Within DFT (r2SCAN), C replacing As at the interface between In0.5Al0.5As and the In0.5Ga0.5As(001) substrate (1.44×10¹⁴ per cm²) is found to have an energy difference ΔE (As site in the bulk-like region of In0.5Ga0.5As minus main interfacial site) of 0.20 eV, an energy change on moving the impurity from the main interface site to the As site in the 7th atomic layer of In0.5Ga0.5As of 0.21 eV, an E(As site, In0.5Ga0.5As atomic layer 3) − E(main interface site) of 0.25 eV, an energy with respect to the main interfacial site when replacing arsenic in the first atomic layer of In0.5Ga0.5As of 0.12 eV, a dopant energy on the As lattice site in the second In0.5Al0.5As atomic layer from the interface, relative to the primary interface site of 0.00 eV and an energy difference ΔE (As site in the bulk-like region of In0.5Al0.5As minus main interfacial site) of 0.06 eV.
Al in place of Si at the interface of TiN(111) on Si(111) (1.95×10¹⁴ per cm²) was studied in hybrid DFT (HSE06) (remark: a lone dopant may differ; an idealized interface; the same calculation in r2SCAN failed its lab check), where its relative energy E_rel on an interior Si lattice site (main interface site taken as zero) equals 1.36 eV, its energy at the substitutional site in the third Si atomic layer relative to the main interface site equals 0.29 eV and its substitutional impurity energy in the second atomic plane of silicon, referenced to the principal interface site equals 0.00 eV.
interfacial C_P in TiN(001)/InP(001) (1.43×10¹⁴ per cm²) was studied in hybrid DFT (HSE06) (remark: an idealized interface; the same calculation in r2SCAN failed its lab check on Si and Ge), where its energy difference ΔE (P site in the bulk-like region of InP minus main interfacial site) equals 0.98 eV and its E(P site, InP atomic layer 3) − E(main interface site) equals 0.00 eV.
Within DFT (r2SCAN), substitutional C on the Si site at the IrSi(001)/Si(111) interface (1.3×10¹⁴ per cm²) (remark: another sort of site lies lower; the contact is strongly strained; an idealized interface; this method failed its lab check) is found to have a relative energy E_rel on an interior Si lattice site (main interface site taken as zero) of 0.59 eV, an E(Si site, 6th atomic layer of Si) − E(main interface site) of 0.55 eV, an energy at the substitutional site in the third Si atomic layer relative to the main interface site of 0.35 eV, a substitutional impurity energy in the second atomic plane of silicon, referenced to the principal interface site of 0.22 eV, an E(Si site, 1st atomic layer of Si) − E(main interface site) of 0.00 eV and an energy difference ΔE (Ir site in the bulk-like region of IrSi minus main interfacial site) of 0.91 eV.
substitutional C on the Si site at the Er3Si5(0001)/Si(111) interface (1.3×10¹⁴ per cm²) was studied in DFT (r2SCAN) (remark: another sort of site lies lower; an idealized interface; this method failed its lab check), where its relative energy E_rel on an interior Si lattice site (main interface site taken as zero) equals 0.06 eV, its E(Si site, 6th atomic layer of Si) − E(main interface site) equals 0.05 eV, its energy at the substitutional site in the third Si atomic layer relative to the main interface site equals 0.00 eV, its E(Si site, 1st atomic layer of Si) − E(main interface site) equals 0.57 eV, its E(interstitial at interface) − E(main interface site) equals -0.37 eV and its dopant energy on the Si lattice site in the second Er3Si5 atomic layer from the interface, relative to the primary interface site equals 0.56 eV.
Within hybrid DFT (HSE06), Mn replacing Ga at the interface between InAs and the GaSb(001) substrate (1.33×10¹⁴ per cm²) is found to have an energy difference ΔE (Ga site in the bulk-like region of GaSb minus main interfacial site) of 0.02 eV, a ΔE vs. main interface site (Ga site, GaSb atomic layer 4) of 0.02 eV and a dopant energy on the Ga lattice site in the second GaSb atomic layer from the interface, relative to the primary interface site of 0.00 eV.
Within hybrid DFT (HSE06), fluorine interstitial at the Er3Si5(0001)/Si(111) interface (1.3×10¹⁴ per cm²) (remark: an idealized interface; the same calculation in r2SCAN failed its lab check) is found to have an energy of an interstitial in Si away from the interface, relative to the main interface site of 3.49 eV, an E(interstitial at interface) − E(main interface site) of 0.00 eV and a ΔE (interstitial in Er3Si5 interior minus main interface site) of 1.12 eV.
Within hybrid DFT (HSE06), Bi in place of Sb at the interface of InAs on GaSb(001) (1.33×10¹⁴ per cm²) is found to have an energy difference ΔE (Sb site in the bulk-like region of GaSb minus main interfacial site) of 0.00 eV, an E(Sb site, GaSb atomic layer 3) − E(main interface site) of 0.00 eV and an energy with respect to the main interfacial site when replacing antimony in the first atomic layer of GaSb of 0.00 eV.
Within DFT (r2SCAN), S in place of Ge or Si at the interface of NiSi0.5Ge0.5(10-1) on Si0.5Ge0.5(111) (1.88×10¹⁴ per cm²) (remark: another sort of site lies lower; an idealized interface; this method failed its lab check) is found to have an energy with respect to the main interfacial site when replacing silicon in the first atomic layer of NiSi0.5Ge0.5 of 0.70 eV and an energy difference ΔE (Ge site in the bulk-like region of NiSi0.5Ge0.5 minus main interfacial site) of 1.77 eV.
Within DFT (r2SCAN), hydrogen interstitial at the MoSi2(001)/Si(110) interface (1.59×10¹⁴ per cm²) (remark: the contact is strongly strained; an idealized interface; this method failed its lab check) is found to have an energy of an interstitial in Si away from the interface, relative to the main interface site of 1.58 eV, an E(interstitial at interface) − E(main interface site) of 0.00 eV and a ΔE (interstitial in MoSi2 interior minus main interface site) of 0.95 eV.
hydrogen interstitial at the NiGe(010)/Ge(001) interface (1.55×10¹⁴ per cm²) was studied in DFT (r2SCAN) (remark: another sort of site lies lower; an idealized interface; this method failed its lab check), where its energy of an interstitial in Ge away from the interface, relative to the main interface site equals 1.34 eV, its energy with respect to the main interfacial site when replacing germanium in the first atomic layer of NiGe equals -0.34 eV, its E(interstitial at interface) − E(main interface site) equals 0.00 eV and its ΔE (interstitial in NiGe interior minus main interface site) equals 0.48 eV.
Within hybrid DFT (HSE06), substitutional S on the Si site at the C54-TiSi2(111)/Si(001) interface (1.12×10¹⁴ per cm²) (remark: a lone dopant may differ; an idealized interface; the same calculation in r2SCAN failed its lab check) is found to have a relative energy E_rel on an interior Si lattice site (main interface site taken as zero) of 1.81 eV, an energy at the substitutional site in the third Si atomic layer relative to the main interface site of 0.57 eV, an E(Si site, 1st atomic layer of Si) − E(main interface site) of 0.11 eV, a relative energy of a dopant substituting for Si in the 2nd atomic layer of C54 TiSi2 (main interface site = 0) of 0.00 eV and a segregation-profile energy at the Si site in the bulk-like region of C54-TiSi2, zero at the main interface site of 0.60 eV.